Computed values

Task: estimate the HSE result for titanium-site iron in rutile titanium dioxide (P4$_{2}$/mnm, tetragonal) (spin-polarized, total moment 3 μB at charge state +1 and 4 μB at charge state 0) (remark: one charge is never the lowest (negative U); the spin is unsure; a lower electronic state was found; depends on the cell's size; such energies were too low in their lab check).
Answer: vertical optical emission energy, conduction band to defect, charge +1 before capture 1.77 eV

Q: What does PBEsol ΔSCF on r2SCAN+rVV10 geometries give for an I atom (bonded to Ga of the surface) of reacted SiH2I2 (split into H2ISi (on Ga and N) and I (on Ga)) on bare GaN(10-10) (coverage 1.01 per nm²) (remark: its lab check passed, but had no case like this; other products may be lower)?
A: The I 3d5/2 BE (vs. E$_{vac}$ of the adsorbate-free surface, one-point calibration to experiment) is 624.58 eV.

Task: estimate the rev-vdW-DF2 result for solid-state Ga(iPr-guan)3 (hypothetical molecular crystal built by substitution into the In analogue's structure, P$\bar{1}$, 2 f.u. per primitive cell) (remark: this method missed its lab check on differences between like compounds; probably too high, as the crystal has no thermal expansion or disorder).
Answer: ΔS$_{subl}$ (T = 298 K, P = 1 bar) 240 J/(mol K)

Q: What does r²SCAN give for a Ga atom (neighbours O at 1.84, 1.85, 1.90 and 2.11 Å; H at 1.76 Å; nearest metal Ga at 2.88 Å; 1.76 Å from the defect) at interstitial H (charge -1; as H on metal; nearest metals Ga at 1.8 Å, In at 1.9 Å, In at 3.0 Å, In at 3.6 Å and In at 3.7 Å) in amorphous In-Ga oxide (In:Ga = 1:1) (remark: such values missed their lab check; a learned potential made the glass; usually not the lowest form at this charge; includes a lasting rearrangement of the glass)?
A: The NQCC C_Q for Ga-71 is -17.2 MHz and the η (EFG) is 0.72.

Task: estimate the PW6B95-D3(BJ)//ωB97X-D3(BJ) result for the reaction of Ga(CH$_{3}$)(OH)$_{2}$ with H$_{2}$O to form Ga(OH)$_{3}$ and CH$_{4}$ in the gas phase (remark: the same calculation in ωB97M-V missed its lab check on activation energies).
Answer: H(TS) − H(separated reactants) at 298 K on the singlet (S = 0) surface 72.2 kJ/mol

Task: estimate the DD-r2SCAN result for aluminum-site lithium in alpha-alumina (R$\bar{3}$c, rhombohedral) (spin-polarized, total moment 1 μB at charge state +1 and 0 μB at charge state 0) (remark: such values missed their lab check).
Answer: vertical optical emission energy, conduction band to defect, charge +1 before capture 6.57 eV, E$_{opt}$ (vertical), electron photoionization to the conduction band from charge 0 9.86 eV, vertical emission energy for recombination of a valence band hole with the defect in charge state 0 0.29 eV and vertical photoionization energy for hole emission from charge state +1 3.58 eV

Task: estimate the G0W0@ωB97X-D3(BJ)//ωB97X-D3(BJ) result for gaseous BMe2(tBu) (name: (tert-butyl)dimethylborane).
Answer: binding energy of occupied level 7, counted from the highest, with levels of like energy grouped 14.0 eV, binding energy of occupied level 8, counted from the highest, with levels of like energy grouped 14.3 eV, binding energy of occupied level 9, counted from the highest, with levels of like energy grouped 14.7 eV, binding energy of occupied level 10, counted from the highest, with levels of like energy grouped 15.1 eV, binding energy of occupied level 11, counted from the highest, with levels of like energy grouped 16.0 eV and binding energy of occupied level 12, counted from the highest, with levels of like energy grouped 18.5 eV

Task: estimate the r2SCAN+rVV10 result for a shorted capacitor of polar (Pca21) Hf0.5Zr0.5O2 (111) between Pt(111) electrodes (6 cation planes thick, ordered alloy, fcc Pt strained to fit the film, abrupt single-domain model, polarization counted from cubic fluorite, with 1/2 O removed for each outermost cation at its top interface, polarized away from the top interface, at the interface that the polarization points away from) (remark: not checked against measurements).
Answer: N$_{contacts}$/A for Zr(film)–Pt(electrode) 15.5 per nm², shortest contact distance between film Zr and electrode Pt atoms 2.78 angstrom and interatomic distance averaged over Zr(film)···Pt(electrode) contacts 3.25 angstrom

Q: What does r²SCAN give for a Ga dangling bond (backed by three N) with added Cl near the interface of SiO2 on the polar faces of Al0.25Ga0.75N (0.6 Å into the Al0.25Ga0.75N from interface 1, the metal face, (0001), of Al0.25Ga0.75N against SiO2) (remark: one site in one model; shallow levels aren't counted; a lower structure may be missing; the passivant doesn't stay bonded at the defect; the defect moves or rebonds away from this site)?
A: The stable charge state across the Al$_{0.25}$Ga$_{0.75}$N band gap is 0.00 e.

Q: What does GGA-PBEsol give for a 2-atom tantalum cluster supported on β-Si$_{3}$N$_{4}$(10$\bar{1}$0) bearing 4.5 NH$_{2}$ and 4.5 NH per square nanometre (adsorption only, no surface reaction) (remark: the same calculation in r2SCAN+rVV10 missed its lab check; may include a change of the surface itself; rests on an intact structure that is metastable against reacting with the surface; the flat form isn't level)?
A: The energy of the heaped or upright form relative to the flat-lying form is -0.29 eV.

Q: What does detailed balance with unit sticking on RPBE//rev-vdW-DF2 give for Ir(cod)Cp adsorbed on Ir(211) (cod: 1,5-cyclooctadiene) (remark: the same calculation in rev-vdW-DF2 missed its lab check on binding energies; an adsorbate's ring lies on the surface, and has nearly left its metal)?
A: The log10 of the thermal desorption rate constant k$_{des}$ in s⁻¹ at 200 °C is 5.8, the log10 of the thermal desorption rate constant k$_{des}$ in s⁻¹ at 300 °C is 8.1 and the log10 of the thermal desorption rate constant k$_{des}$ in s⁻¹ at 400 °C is 9.7.

Q: What does r2SCAN+rVV10 give for a free-standing (101) slab of tetragonal (P42/nmc) Hf$_{0.5}$Zr$_{0.5}$O$_{2}$ with 6 cation layers (indexed on a 3.6 × 3.6 × 5.2 Å cell, Hf and Zr in alternate planes, with 2 H2O taken up on each face, doped with 1 La for Hf and 1 interstitial H per 45 Å² cell, dopants in the second cation layer at the face with the higher vacuum level before doping) (remark: not checked against measurements)?
A: The mean effective coordination number (ECoN) of La is 7.7, the ⟨d$_{bond}$⟩ of La is 2.441 angstrom, the average atoms-in-molecules (AIM) charge on lanthanum is 2.17 e, the smallest La-to-H distance r$_{min}$ is 3.36 angstrom and the average change in host bond vectors far from the dopant sites is 0.02 angstrom.

Q: What does TASK give for O vacancy near the amorphous SiO$_{2}$/amorphous InGaZnO$_{4}$ interface (model 2) (at a depth of 1.2 Å in amorphous InGaZnO$_{4}$ from interface 1) (remark: one site in one model; one charge is only metastable; the defect moves or rebonds away from this site; a lower state of another sort isn't counted; an unsure charge correction; a lower structure may be missing; the same calculation in HSE06 missed its lab check)?
A: The thermodynamic transition level ε(+2/+1) relative to the valence band maximum of amorphous InGaZnO$_{4}$ is 4.04 eV.

Task: estimate the r²SCAN result for Cl substituting for Ni at the Si-terminated NiSi$_{2}$(111)/N-terminated TiN(111) coincidence interface (solute on the most open Ni site, one per 0.88 nm², 7:12 cell match, 10.9° rotation, TiN strain -2.8% and -2.8%) (remark: not checked against measurements; an idealized interface, with no sites tried inside the TiN).
Answer: bulk-to-segregation-site energy difference for the solute, substitutional in bulk NiSi$_{2}$ as reference (negative = exothermic segregation) -3.86 eV

Q: What does GGA-PBEsol give for the band of the Mo-O stretch of O bonded to Mo (the higher in wavenumber of 2 such; one mode per cell) at the reacting site after the step S-H* + MoO2Cl2 → S-MoO2Cl* + HCl on zinc-blende ZnS(110), with one H2S for each top Zn, a third of them split into SH and H (1.2 nm² cell) (remark: the product may have lower forms)?
A: The mean internuclear distance r of the bonds taking part in the stretch is 1.687 angstrom.

Task: estimate the GGA-PBEsol result for a 6-atom Cu cluster on bare IrO2(110) (unreacted with the surface) (remark: the same calculation in r2SCAN+rVV10 missed its lab check; the thin slab distorts).
Answer: energy of the heaped or upright form relative to the flat-lying form 0.47 eV

Q: What does HSE06-D3//r2SCAN+rVV10 give for hexafluoroacetylacetone (enol) adsorbed on bare bixbyite In2O3(111) (molecularly adsorbed at 0.56 per nm²) (remark: not checked against measurements)?
A: The energy of adsorption, negative when adsorption is favorable is -2.39 eV.

Q: What does r2SCAN+rVV10//rev-vdW-DF2 give for the reaction Ni(CH2CHCH2)(Cp)* → Ni(CH2CHCH)(Cp)* + H* on Si-terminated NiSi2(111) precovered with 2.6 N(CH3)2 per nm² (1.15 nm² of surface per periodic cell) (remark: the same calculation in rev-vdW-DF2 missed its lab check on clean surfaces' barriers)?
A: The E$_{a}$ from the adsorbed reactant is 1.46 eV and the E$_{TS}$ relative to the gas-phase reactant is 0.01 eV.

Task: estimate the r2SCAN+rVV10 result for a gain peak (mostly the umbrella of CH3 bonded to Si) in the infrared difference spectrum (after less before, reacting groups only, field normal to the surface, 20 cm-1 line width) of the step SiMe3(NMe2) → SiMe3* + NMe2* on bare (010) surface of β-Ga$_{2}$O$_{3}$ (cell covering 1.4 square nanometres) (remark: such values missed their lab check in r2SCAN+rVV10; the product may have lower forms).
Answer: ν̃_harm 1272 cm-1

Q: What does r2SCAN+rVV10 give for the band of the bend of OH bonded to Ga (the lower in wavenumber of 2 such; one mode per cell) at the reacting site before the step O-HfCl3* + H2O → O-HfCl2(OH)* + HCl (earlier: HfCl4 binds at O-H and loses Cl as HCl) on amorphous InGaZnO$_{4}$ surface with 6.9 OH groups per nm² (cell covering 1.2 square nanometres) (remark: such values missed their lab check in r2SCAN+rVV10; one small patch, and a learned potential made the glass; other bonds also changed, which the equation doesn't show)?
A: The ν̃_harm is 841 cm-1 and the harmonic wavenumber after deuteration (H → D) is 607 cm-1.

Q: What does LDA on r2SCAN+rVV10 geometries give for the short-circuited W(110)/Pca2_1-ZrO$_{2}$(001)/W(110) heterostructure (8 cation planes thick, bcc W strained to fit the film, abrupt single-domain model, polarization counted from cubic fluorite, with 1 O removed for each outermost cation at its top interface) (remark: not checked against measurements)?
A: The difference in average electron barrier height of the two interfaces (polarization up minus down) is -0.55 eV and the energy per unit area for upward polarization relative to downward is 0.32 J/m2.

Task: estimate the HISS result for near-interface O vacancy in Si$_{4}$O$_{5}$N$_{2}$/Si(001) (4.7 Å into the amorphous Si4O5N2 from interface 1, total charge 0, reaction: among the atoms of Si-Si + HF, a step that breaks F-H and forms Si-H and Si-F) (remark: one path at one site in one model; the start is hardly a minimum; the reactants have a lower arrangement; not checked against measurements).
Answer: initial-state energy relative to the isolated neutral site and gas-phase HF 0.42 eV

Q: What does r2SCAN+rVV10 give for the reaction Al-O + H2 → Al-H + H-O of one molecule with one Al-O bond in amorphous-phase Zr$_{2}$Al$_{2}$O$_{7}$ (at one 1.81 Å bond picked for a low transition state, with the attacked Al bonded to 5 O, and the leaving O to 1 Al and 2 Zr at angles of 101° and 125° to the bond, with the molecule beside it, before it reacts) (remark: a learned potential made the glass)?
A: The Al–O distance for the scissile bond (attacked to departing atom) is 1.82 angstrom, the Al(attacked)–H(attacking, from the molecule) distance is 2.34 angstrom, the d(H_attacking–H_transferred) is 0.75 angstrom and the separation between the departing oxygen and the hydrogen being transferred is 2.19 angstrom.

Q: What does HSE06 on r2SCAN+rVV10 geometries give for a bilayer of α-In2Se3-type In2Te3 (fourfold side up) on α-In2Se3-type In2Te3 (fourfold side down) in AbBcA CaBbC stacking (site letters run upward through the stack, cations lowercase and anions uppercase) (remark: not checked against measurements; a layer's own planes slip at some shifts, so it may keep its form only by symmetry)?
A: The top of the valence band at 0.33 of the distance from Γ to M referred to the vacuum level above is -4.885 eV, the layer-projected weight of the valence band maximum (VBM) on layer 1 from the bottom is 50 %, the layer-projected weight of the valence band maximum (VBM) on layer 2 from the bottom is 50 %, the CB edge position (M point) vs. top vacuum level is -3.811 eV, the fraction of the CBM probability density in layer 1 from the bottom is 50 % and the fraction of the CBM probability density in layer 2 from the bottom is 50 %.